According to DFT-r2SCAN, Cu substituting for Si at the (011) twin boundary in MnP-type NiSi (1.51 solute atoms per nm²) (remark: not checked against measurements; the solute's site lies off the boundary plane) has a segregation energy from the same sort of site in bulk NiSi (negative if bound) (most stable site) of 0.10 eV.